LDA predicts that matlockite-type SrFCl has a hole mass (harmonic mean over directions) of 1.417 m_e.
GFN1-xTB (tight binding) predicts that GeSi3 (P3m1) has a hole mass (harmonic mean over directions) of 0.320 m_e.
revPBE predicts that CsLaMoO5 (P4/nmm, #129) (remark: doubtful) has a hole mass (harmonic mean over directions) of 2.792 m_e.
PBE+D3 predicts that CsCu2Br3 (Cmcm) has a hole mass (harmonic mean over directions) of 1.827 m_e.
GLLB-SC gives Cs2LiBiBr6 (Fm-3m, #225) (+1% uniaxial strain parallel to [111]) a hole mass (harmonic mean over directions) of 1.576 m_e.
PBE predicts that Tl2In2IClBr2 (P4mm) has a hole mass (harmonic mean over directions) of 0.434 m_e.
PBEsol predicts that a 2D sheet of GaSe has a hole mass (harmonic mean over directions) of 3.054 m_e.
PBE predicts that Ga2Al2NP3 (Cm, #8) has a hole mass (harmonic mean over directions) of 0.319 m_e and an energy relative to the C2 order of 0.556 meV/atom.
PBEsol predicts that MgSn2Zn5Te8 (P3m1, #156) has a hole mass (harmonic mean over directions) of 0.456 m_e.
vdW-DF-C09 gives BaSnO2 (P4/nmm, #129) (remark: doubtful) a hole mass (harmonic mean over directions) of 1.477 m_e.
LDA gives InAlGa2S6 (Cm) (remark: doubtful) a hole mass (harmonic mean over directions) of 1.416 m_e.
WC gives Mg2ZrO4 (Fd-3m, #227) a hole mass (harmonic mean over directions) of 1.753 m_e.
vdW-DF-C09 gives CuBiBr2I2 (P2/m, #10) (6 GPa) (remark: doubtful) a hole mass (harmonic mean over directions) of 0.685 m_e.
revPBE gives Cu2AlGaO4 (P-31m, #162) (remark: doubtful) a hole mass (harmonic mean over directions) of 4.113 m_e.
r²SCAN gives Ba2SrTi3O9 (Cm, #8) ((001) plane strained biaxially by -0.5%) (remark: doubtful) a hole mass (harmonic mean over directions) of 1.202 m_e.
PBEsol gives Ba3Si6N4O9 (P3, #143) ((0001) plane strained biaxially by +1.5%) (remark: doubtful) a hole mass (harmonic mean over directions) of 4.053 m_e.
PBEsol+U gives NaCuO (I4/mmm, #139) ((100) plane strained biaxially by -1.5%) (remark: doubtful) a hole mass (harmonic mean over directions) of 5.138 m_e.
PBE predicts that ZnTa2O6 (P42/mnm, #136) has a hole mass (harmonic mean over directions) of 1.958 m_e.
PBE gives Sc2AlGaO6 (Cm, #8) ((010) plane strained biaxially by +2.4%) (remark: doubtful) a hole mass (harmonic mean over directions) of 3.053 m_e.
rev-vdW-DF2 gives Zr2S3Se (P3m1, #156) a hole mass (harmonic mean over directions) of 0.305 m_e.
r2SCAN+D3(BJ) predicts that AlB3N4 (Imm2, #44) (4.5 GPa) (remark: doubtful) has a hole mass (harmonic mean over directions) of 1.089 m_e.
PBE+D3(BJ) gives Sn2Pt2S7Se (P3m1, #156) ((0001) plane strained biaxially by -0.75%) a hole mass (harmonic mean over directions) of 1.563 m_e, an energy relative to the unstrained cell of 1.277 meV/atom and a mean in-plane stress, positive in tension of -1.337 GPa.
optB88-vdW predicts that Al3B5N8 (Cm, #8) (+2% [100] uniaxial strain, lateral dimensions fixed) (remark: doubtful) has a hole mass (harmonic mean over directions) of 0.804 m_e.
PBEsol gives Cd3Zn2Se5 (R3m, #160) ((11-20) plane strained biaxially by +0.5%) a hole mass (harmonic mean over directions) of 0.184 m_e, an energy relative to the unstrained cell of 0.270 meV/atom and a mean in-plane stress, positive in tension of 0.456 GPa.
PBEsol+D3(BJ) gives Cs4SeS4 (P-43m) (remark: doubtful) a hole mass (harmonic mean over directions) of 5.115 m_e.
GLLB-SC predicts that InGa3O6 (R3, #146) (-2.25% uniaxial strain parallel to [0001]) (remark: doubtful) has a hole mass (harmonic mean over directions) of 1.940 m_e.
PBE+D3(BJ) gives In6Ga2Se5S3 (Pm, #6) (-2.4% biaxial (001) strain at constant perpendicular cell length) a hole mass (harmonic mean over directions) of 0.257 m_e, an energy relative to the unstrained cell of 9.955 meV/atom and a mean in-plane stress, positive in tension of -2.517 GPa.
PBE predicts that LiCuCl2 (R-3m, #166) (6 GPa) has a hole mass (harmonic mean over directions) of 1.570 m_e.
GFN1-xTB (tight binding) predicts that SnSi7C8 (Pm) has a hole mass (harmonic mean over directions) of 1.151 m_e.
r²SCAN predicts that LaScO3 (I4/mcm, #140) has a hole mass (harmonic mean over directions) of 0.813 m_e.
rev-vdW-DF2 gives InScN2 (R3m, #160) a hole mass (harmonic mean over directions) of 0.514 m_e.
PBE gives Ba2SnTiO6 (P4/mmm, #123) (+2% uniaxial strain parallel to [100]) (remark: doubtful) a hole mass (harmonic mean over directions) of 1.155 m_e.